La$_{2}$AuIn$_{7}$ (P4mm) by r²SCAN → ΔH$_{f}$ -0.5 eV/atom
C11H14O5 (P21) by r2SCAN+rVV10 → VB1–VB2 splitting 0.05 eV